Computed values

Zr4TaC5(1 1 0) slab [I4/mmm], t_film = 9.2 Å
functional: PBEsol
average distance from each atom to its closest neighbor: 2.236 Å
extent of the slab's atomic coordinates along the surface normal: 7.035 Å
minimum nearest-neighbour distance: 2.070 Å

Bi2Sb2Se3Te3 [Cm], (010) surface, 8.4 Å film
functional: PBE
average distance from each atom to its closest neighbor: 2.720 Å
extent of the slab's atomic coordinates along the surface normal: 11.10 Å
minimum nearest-neighbour distance: 2.570 Å

RhCuAl4 [I422], (100) surface, 12.0 Å film
functional: PBEsol
average distance from each atom to its closest neighbor: 2.492 Å
extent of the slab's atomic coordinates along the surface normal: 10.48 Å
minimum nearest-neighbour distance: 2.451 Å

TiSi2, (001) film, about 7 Å thick, with Mo for the outermost Si
functional: PBEsol
average distance from each atom to its closest neighbor: 2.552 Å
height difference Δz between the highest and lowest atoms: 5.908 Å
first-neighbor distance from a substitutional site to the film's host atoms: 2.599 Å

ZnBi2Se4 [R-3m], nanosheet, 1L
functional: PBE+D3(BJ)
average distance from each atom to its closest neighbor: 2.776 Å
height difference Δz between the highest and lowest atoms: 10.00 Å
unit cell dimension a: 4.031 Å

LiZn, (111) film, about 11 Å thick, with Cd for the outermost Li
functional: PBE
average distance from each atom to its closest neighbor: 2.663 Å
height difference Δz between the highest and lowest atoms: 10.21 Å
first-neighbor distance from a substitutional site to the film's host atoms: 2.776 Å

BaCO3 (barium carbonate) [Pnma], (0 0 1) face, t_film = 4.4 Å
functional: LDA
average distance from each atom to its closest neighbor: 1.546 Å
extent of the slab's atomic coordinates along the surface normal: 3.818 Å
minimum nearest-neighbour distance: 1.284 Å

wolframite-type scandium tantalate(0 0 1) slab, t_film = 5.1 Å
functional: LDA
average distance from each atom to its closest neighbor: 1.890 Å
extent of the slab's atomic coordinates along the surface normal: 4.170 Å
minimum nearest-neighbour distance: 1.820 Å

TiSi (titanium monosilicide) [Cmmm], (0 1 0) face, t_film = 10.3 Å
functional: PBEsol
average distance from each atom to its closest neighbor: 2.622 Å
extent of the slab's atomic coordinates along the surface normal: 8.317 Å
minimum nearest-neighbour distance: 2.621 Å

MnP-type MoAs [Pnma], (001) surface, 6.4 Å film
functional: PBEsol
average distance from each atom to its closest neighbor: 2.540 Å
extent of the slab's atomic coordinates along the surface normal: 5.988 Å
minimum nearest-neighbour distance: 2.519 Å

AlB2P3 [Cmc21], (110) surface, 10.3 Å film
functional: PBE
average distance from each atom to its closest neighbor: 2.019 Å
extent of the slab's atomic coordinates along the surface normal: 8.625 Å
minimum nearest-neighbour distance: 1.897 Å

merenskyite (palladium ditelluride), (10-10) face, t_film = 10.6 Å
functional: PBE
average distance from each atom to its closest neighbor: 2.680 Å
extent of the slab's atomic coordinates along the surface normal: 9.288 Å
minimum nearest-neighbour distance: 2.677 Å